{"compound": "PdNa2S6", "space_group": "I4/m, #87", "method": "HSE06 hybrid DFT", "calculated minimum direct energy gap [eV]": 2.25}
{"compound": "RbAgN2O6", "space_group": "C2, #5", "method": "HSE06 hybrid DFT", "calculated minimum direct energy gap [eV]": 4.11}
{"compound": "GaAgBr4", "space_group": "C2221, #20", "method": "HSE06 hybrid DFT", "calculated minimum direct energy gap [eV]": 4.13}
{"compound": "PbIr2S4", "space_group": "Fd-3m", "method": "HSE06 hybrid DFT", "calculated minimum direct energy gap [eV]": 1.05}